formula	symmetry	system	theory	remark	ω_max(Γ) [cm⁻¹]
N4TiZr3	P4/mmm	+1.5% biaxial strain in the (001) plane, other dimensions held	PET-MAD-S 1.6 (machine-learned potential)	without LO-TO splitting	588
CaO6SrZr2	P4/mmm	-	rigid-ion Morse (force field)	without LO-TO splitting	920
O8Ti3Zr	Cmmm	+4.5% shear strain between [100] and [010]	SevenNet-l3i5 (machine-learned potential)	without LO-TO splitting	754
WSSe	-	sheet	PET-MAD-S 1.6 (machine-learned potential)	without LO-TO splitting	405